At the PBEsol level, Fe3Pt2 in P4/mmm shows a current weighted mean free path at 300 K of 31 nm and a currents spin polarisation towards the majority of 86 %. At the PBEsol level, Fe4Zn5 in I4/mmm shows a current weighted mean free path at 300 K of 15 nm and a currents spin polarisation towards the majority of 75 %. According to PBEsol, Ge2LaMn2 in I4/mmm has a current weighted mean free path at 300 K of 1.7 nm and a size of the currents spin polarisation of 0.0 %. According to PBEsol, double perovskite Ba2MnO6Re has a current weighted mean free path at 300 K of 2.2 nm and a currents spin polarisation towards the majority of -69 %. At the PBEsol level, Co3Pt5 in P4/mmm shows a current weighted mean free path at 300 K of 30 nm and a currents spin polarisation towards the majority of 77 %. At the PBEsol level, Fe2Se4V in C2/m shows a current weighted mean free path at 300 K of 1.2 nm and a size of the currents spin polarisation of 0.0 %. According to PBEsol, MnScSi in P-62m has a current weighted mean free path at 300 K of 1.8 nm and a size of the currents spin polarisation of 0.0 %.